* rhombohedral Y$_2$Pt$_3$Cu (space group #166): r²SCAN, with independent particles imaginary part of the film's refractive index at 193 nm 1.79, film refractive index at 193 nm 1.74, thickness needed to block 193 nm light to OD 3 60 nm
* monoclinic SnW$_2$O$_8$ (space group #15): r²SCAN+U with the gap of HSE06, with independent particles imaginary part of the film's refractive index at 193 nm 1.36, film refractive index at 193 nm 2.51